Simulation summary

* ordered Y₂Al₀.₅Ga₀.₅N₃ (Cm), in the unit cell of In₄AlGaN₆: HSE03 calculated band gap 2.73 eV
* ordered Cd₀.₇₅Zn₀.₂₅Se (R3̄m): r2SCAN volume 21.9 Å³/atom
* ordered Ga₀.₆Al₀.₄As₀.₈Sb₀.₂ (R3m), +1.6% (0001) biaxial strain: LDA calculated band gap 0.00 eV
* ordered Ge₁.₅Si₁.₅N₄ (R3): GLLB-SC (remark: doubtful) hole mass (harmonic mean over directions) 1.478 m_e
* PbFe₂TiO₆ (R3): PBEsol largest spin moment on one atom 3.635 μB
* ordered Cs₁.₅Rb₀.₅LiInI₆ (R3m): LDA (remark: doubtful: it includes the strain energy of another functional's geometry) energy of formation -1.37 eV/atom
* ordered AgSbS₁.₅Te₁.₅ (Cm): PBE+D3(BJ) density of states at the Fermi level 0.176 states/eV per atom
* MnFePtCo₉ (P3m1): MACE-MPA-0 (machine-learned potential) elastic constant C44 69.00 GPa
* ordered MgGe₀.₅Si₀.₅N₂ (P2₁), -0.5% (010) biaxial strain: PBEsol mean electron mass 0.31 m_e
* rocksalt NbC, at p = 1.5 GPa: PET-MAD-S 1.6 (machine-learned potential) (remark: without LO-TO splitting) top optical phonon 414 cm-1; vs observed: NbC (Fm-3m) at ambient pressure: zone-centre TO phonon 17 THz, or 567 cm⁻¹ (zone-centre optical mode, TO and LO not distinguished)
* NaCl: HSE06@PBE calculated smallest direct gap 6.280 eV; vs observed: band gap 9.0 eV (approximate, optical absorption)
* ordered Mg₀.₅Hg₀.₅Se₀.₅Te₀.₅ (Pmm2): PBEsol hole mass (harmonic mean over directions) 0.149 m_e